Calculated properties

According to RPBE on r2SCAN+rVV10 geometries, a single Na adatom on free-standing pristine graphene under 4% biaxial tensile strain (remark: not checked against measurements) has a barrier to pass through the sheet from where it lands of 12.15 eV. At the PW6B95-D3(BJ)//ωB97X-D3(BJ) level, the product complex of the gas-phase ligand exchange Ir(CH2CHCH2)(CO)3 + SiH3N(CH3)2 → Ir(N(CH3)2)(CO)3 + SiH3CH2CHCH2 (multiplicity: singlet) (remark: not checked against measurements) shows an enthalpy at 298 K relative to the separated reactants of 60.0 kJ/mol. According to PBEsol at r2SCAN's lattice, a nearest-neighbor Li_Ga–Sc_Ga pair in wurtzite gallium mononitride (charge -2, Cs symmetry, local vibrational mode: the 3rd highest of 9, mostly of atoms other than the defect's Li) (remark: may lie within the host's longitudinal optical band) has a harmonic wavenumber of 732 cm-1. According to ωB97M-V//r2SCAN+rVV10, the reaction Ba* + 2 F* + 2 SiH4(g) → Ba vacancy + BaH2(g) + 2 SiH3F(g) at a top Ba atom (originally bonded to 7 F) on BaF₂(111) (1.48 nm² slab cell) (remark: r2SCAN+rVV10 missed its lab check on which materials etch) has an overall reaction energy per atom removed of 8.64 eV. According to r2SCAN+rVV10 on r2SCAN geometries, decohesion between adjacent (101) planes in dititanium nitride (P4₂/mnm) (anti-rutile-type structure, cut between atomic planes 1.05 Å apart, with Ti outermost on both sides) (remark: not checked against measurements; r2SCAN probably overstates the clean faces' magnetism) has a relaxed work of separation (both faces together, in the 1×1 cell) of 5.61 J/m², a rigid work of separation (both faces together, unrelaxed) of 5.97 J/m² and a peak traction (in rigid separation, estimated at r2SCAN's peak opening) of 39.8 GPa. At the HSE06 ΔSCF on r2SCAN geometries level, an O atom (of a hydroxyl; neighbours Ga at 2.09 Å (which has 6 O), In at 2.14 Å (4 O), In at 2.26 Å (6 O); H at 0.990 Å; 0.99 Å from the defect) at two interstitial H from a split H2 (charge 0; as one H on metal and a hydroxyl; the metals nearest to either H are In at 1.8 Å, Ga at 2.6 Å, In at 2.7 Å, In at 2.7 Å and In at 2.8 Å) in a-In-Ga-O (cation ratio In:Ga = 2:1) (remark: a learned potential made the glass) shows a core-level O 1s binding-energy shift (relative to its element's mean in the defect-free film) of 1.81 eV. At the DFT (PBEsol) level, atomic chlorine adsorbed on the (111) surface of cobalt metal (Fm3̄m) (unreconstructed (332) vicinal face with 11.3 Å terraces, close-packed B ledges (triangular microfacets) decorated with one chlorine atom per 7.3 Å, each attached to 2 Co of the ledge's top edge) shows a magnetic moment of Cl of 0.1 μB. According to r2SCAN with semicore states, an O atom (bonded to 1 Ga and 3 Zn at 1.91 to 2.08 Å) in a-Ga-Zn-O (cation ratio Ga:Zn = 1:5) (defect-free, melt-quenched sample 6) (remark: such values missed their lab check; a learned potential made the glass) has a quadrupole coupling C_Q of ¹⁷O of -3.34 MHz.